HSE06 on r2SCAN+rVV10 geometries predicts that Pca2₁ HfO₂ with Zr on 50% of cation sites, the dopants filling neighbouring cation planes one after another along b (Hf₁₆Zr₁₆O₆₄ simulation cell under stress-free conditions, homogeneous 180° switching through the Pbcm structure with oxygen crossing the metal-atom planes) has a theoretical E_gap (at the transition state) of 5.62 eV. HSE06 on r2SCAN+rVV10 geometries predicts that polar orthorhombic (Pca21) ZrO2 with Sc on 12.5% of the cation sites and Ta on 12.5% of the cation sites (stress-free, one quasi-random Zr24Sc4Ta4O64 cell, uniform polarization reversal through the tetragonal structure) has a theoretical E_gap (at the transition state) of 5.34 eV.